* monoclinic ZrO2 (P21/c), Si on Zr's site next to a vacancy of O, charge +1, spin 1/2, on the O site with 3 Zr at a mean 2.09 Å, about C1 symmetry, nucleus: Zr with 6 O at 2.04 to 2.35 Å, 3.82 Å from the atom with the most spin: hybrid DFT (HSE06) (remark: not checked against measurements; this charge is never the stable one) quadrupolar coupling constant of ⁹¹Zr -59.8 MHz, EFG asymmetry parameter η 0.33